According to PBE+D3(BJ), SSeV in P-3m1, No. 164 has a formation energy of -0.84 eV/atom.